First-principles data

[LDA] fcc Cu Σ13 (320)[001] symmetric tilt GB with Ru at the boundary, substituting for Cu, 1.45 solute atoms per nm² (remark: the functionals differ on the solute's moment): m_Ru, magnetic moment of the Ru solute = 0.00 μ_B